Computed values

[SCAN] NbSe₄ in P4/mcc: density of states within about 0.2 eV of the Fermi level = 0.247 states/eV per atom
[AM05] CaMgCu in P4/nmm: computed band gap = 0.0 eV